Simulation summary

Crystal, Space group, Method, Refractive index at 589 nm (at 20° from c), Refractive index at 589 nm (along b), Refractive index at 589 nm (at 11° from a)
RbTl2WF6, "C2/m, #12", r²SCAN+U shifted to the HSE06 gap, 1.78, 1.80, 1.82